Calculated properties

* NiRuIr2 [Pmmm]: r²SCAN Ru quadrupolar coupling constant CQ (absolute value) 4.77 MHz, highest zero-field quadrupole resonance frequency of the Ru nuclei 1.38 MHz, main component Vzz of the EFG tensor at Ir 4.32 ×10²¹ V/m², quadrupole asymmetry parameter for iridium 0.56, Ir quadrupolar coupling constant CQ (absolute value) 85.2 MHz, highest zero-field quadrupole resonance frequency of the Ir nuclei 44.8 MHz
* CaCu3Ni4O12 [Im-3]: r²SCAN spin wave stiffness D 761 meV Å², micromagnetic exchange stiffness 5.0 pJ/m
* LaNiIr [Imma]: r²SCAN main component Vzz of the EFG tensor at La -1.27 ×10²¹ V/m², quadrupole asymmetry parameter for lanthanum 0.22, La quadrupolar coupling constant CQ (absolute value) 6.33 MHz, highest zero-field quadrupole resonance frequency of the La nuclei 1.35 MHz
* C18H4Cl4N4S4 [P-1]: r2SCAN+rVV10 shifted to the HSE06 gap refractive index at 589 nm 3.08
* MoO2F [Cm]: r2SCAN+U ΔE_hull 3 meV/atom
* K2AuP [Cmcm], gold-197 Mössbauer spectra: r2SCAN+rVV10 Au quadrupole splitting -6.11 mm/s, main component Vzz of the EFG tensor at Au -57.4 ×10²¹ V/m², quadrupole asymmetry parameter for gold 0.14
* LaCo2Al3 [Cmcm]: r²SCAN Neel temperature 298 K
* SrB12H12 [P31c], at 600 K: r²SCAN frequency at 90% cumulative lattice thermal conductivity 80 cm-1
* Mn4Co11Ge5 [R-3m]: r2SCAN + spin-orbit coupling magnetocrystalline anisotropy K -0.19 MJ/m³, magnetocrystalline anisotropy (MCA) -0.018 meV per magnetic atom
* BC8 Si, holes: HSE06 + spin-orbit coupling highest power factor normalised by the relaxation time at 300 K 5.8 ×10¹⁰ W/(m K² s), highest power factor normalised by the relaxation time at 600 K 20 ×10¹⁰ W/(m K² s), highest power factor normalised by the relaxation time at 900 K 38 ×10¹⁰ W/(m K² s)
* BaMgSnSb2 [Cmc2_1]: HSE06 + spin-orbit coupling Seebeck coefficient S of the undoped material at 300 K -3 μV/K
* P21/m NbSe3(001) on C2/c LuNbO4(010): r2SCAN+rVV10 shortest interatomic distance across the interface 2.79 Å, interfacial dipole -0.13 eV
* U3TiSb5 [P6_3/mcm], antimony-121 Mössbauer spectra: r2SCAN+rVV10 average Mössbauer isomer shift (IS) referenced to InSb 0.72 mm/s
* GdLuCu2O2S2 [P4mm]: r2SCAN + spin-orbit coupling orbital magnetic moment of gadolinium with spins along c 0.017 Bohr magnetons, m_orb(Gd) for M ∥ a 0.016 Bohr magnetons
* HfGeTe4 [Cmc2_1]: r2SCAN + spin-orbit coupling (remark: The undoped crystal's own electrons and holes change the coefficient by 10 μV/K or more up to 10¹⁸ per cm³ at 600 K and up to 10¹⁹ at 900 K, and the second set's often at heavier doping and lower temperature too. Those values hang on the gap, and on giving electrons and holes the same relaxation time. r2SCAN usually makes a gap too narrow. HSE06 gives these bands a gap of 0.64 eV) Seebeck coefficient S of the undoped material at 300 K 10 μV/K, Seebeck coefficient S of the undoped material at 900 K -5 μV/K
* C2/c GdNbO4(110)/Cmcm CaPtO3(001) stack: r2SCAN+rVV10 interface separation energy 2.47 J/m^2, shortest interatomic distance across the interface 1.96 Å, interfacial dipole -1.80 eV
* LiCuO [I4/mmm], interstitial Li, in the growth that favours it most: r2SCAN with HSE06 band edges (remark: further charges may be stable) energy of formation for net charge +1 with the electron chemical potential at the VBM 0.38 eV, energy of formation for net charge 0 with the electron chemical potential at the VBM 1.54 eV
* ZnInMoF6 [P312]: r2SCAN + spin-orbit coupling magnetocrystalline anisotropy K 0.78 MJ/m³, magnetocrystalline anisotropy (MCA) 0.75 meV per magnetic atom, magnetic anisotropy field HK 8.7 T, magnetic hardness parameter √(K/(μ₀M_s²)) 4.37, theoretical limit of the magnetic energy product (BH)_max 10 kJ/m³
* V2CoIr [P4/mmm]: r²SCAN main component Vzz of the EFG tensor at Ir 10.3 ×10²¹ V/m², quadrupole asymmetry parameter for iridium 0.00, Ir quadrupolar coupling constant CQ (absolute value) 203 MHz, highest zero-field quadrupole resonance frequency of the Ir nuclei 102 MHz
* LuP3O9 [Cc], at 300 K: r²SCAN lattice contribution to the thermal conductivity 1.2 W m⁻¹ K⁻¹, lattice thermal conductivity without isotope scattering 1.2 W m⁻¹ K⁻¹, κL at 100 nm grain size 1.0 W m⁻¹ K⁻¹, lattice thermal diffusivity 0.65 mm²/s, heat-capacity-weighted phonon–phonon linewidth in per cent of frequency 3.0
* Ba2MnTaS6 [Fm-3m]: r2SCAN + spin-orbit coupling orbital magnetic moment of manganese with spins along c 0.010 Bohr magnetons
* In2TiO5 [Pnma], Ti_i, in the growth that favours it most: r2SCAN with HSE06 band edges (remark: further charges may be stable) formation energy for EF in the middle of the band gap -2.25 eV
* Cr3Se2S2 [C2/m]: r2SCAN + spin-orbit coupling magnetocrystalline anisotropy K 0.21 MJ/m³, magnetocrystalline anisotropy (MCA) 0.057 meV per magnetic atom, magnetic anisotropy field HK 0.59 T, magnetic hardness parameter √(K/(μ₀M_s²)) 0.57, theoretical limit of the magnetic energy product (BH)_max 162 kJ/m³
* Sc3PtSn3 [C2/m]: r²SCAN main component Vzz of the EFG tensor at Pt 8.31 ×10²¹ V/m², quadrupole asymmetry parameter for platinum 0.83
* inverse spinel Zn2SnO4 [Imma], Al_Sn, in the growth that favours it most: r2SCAN with HSE06 band edges (remark: further charges may be stable) energy of formation for net charge 0 with the electron chemical potential at the VBM 1.88 eV
* MnCoSi2 [P4/mmm]: r2SCAN + spin-orbit coupling m_orb(Co) for M ∥ a 0.012 Bohr magnetons
* Hf on AlGaAs2(001): r²SCAN interface energy E_int -0.48 J/m^2
* F-43m BP(110)/R-3m Bi2Te3(0001) stack: r2SCAN+rVV10 with HSE06 band edges Ev(BP) - Ev(Bi2Te3) -0.25 eV, Ec(BP) - Ec(Bi2Te3) 1.62 eV
* russellite Bi2WO6, Cr_W, in the growth that favours it most: r2SCAN with HSE06 band edges formation energy for EF in the middle of the band gap 1.11 eV
* NbIrAuZn [P4mm]: r²SCAN main component Vzz of the EFG tensor at Ir 9.78 ×10²¹ V/m², quadrupole asymmetry parameter for iridium 0.00
* NaAuGe [Imm2], gold-197 Mössbauer spectra: r²SCAN Au quadrupole splitting 2.57 mm/s, main component Vzz of the EFG tensor at Au 24.2 ×10²¹ V/m², quadrupole asymmetry parameter for gold 0.02
* Y4CN [Imma]: r²SCAN magnetic moment per atom 0.00 Bohr magnetons per atom